{"compound": "Tl2TiW2Se6", "space_group": "P-62m, #189", "method": "r2SCAN+rVV10", "G [GPa]": 34, "Young modulus [GPa]": 86}